Calculated properties

With ωB97M-V//ωB97X-D3(BJ), we obtain for gaseous ScCp2H (name: bis(cyclopentadienyl)hydridoscandium) a Sc(3d) character of the attached electron's orbital at the anion's equilibrium geometry of 62 %, a C(2p) character of the attached electron's orbital at the anion's equilibrium geometry of 12 %, a Sc(4s) character of the attached electron's orbital at the anion's equilibrium geometry of 12 %, an excess-electron orbital weight outside the occupied free-atom shells (relaxed anion) of 13 % and a root-mean-square orbital radius r_rms of the excess electron (relaxed anion) of 1.8 angstrom.